| crystal | space group | method | remark | result |
|---|---|---|---|---|
| V6GaSi | Pm-3 | DFT (r2SCAN) | - | largest atomic moment 0.27 μB; magnetisation 0.26 T; size of the spin polarisation at Fermi level 41 % |
| La6In2C | Fm-3m | DFT (r2SCAN) | - | largest atomic moment 0.06 μB; magnetisation 0.06 T; size of the spin polarisation at Fermi level 13 % |
| V3Rh | R-3m | r2SCAN+rVV10 | - | largest atomic moment 0.39 μB; magnetisation 0.00 T; size of the spin polarisation at Fermi level 0.0 %; lead of parallel spins over the best other order -22.7 meV per magnetic atom |
| UTaB4 | P6/mmm | DFT (r2SCAN) | the magnetic order is undecided | largest atomic moment 0.95 μB; magnetisation 0.00 T; size of the spin polarisation at Fermi level 0.0 %; lead of parallel spins over the best other order -2 meV per magnetic atom |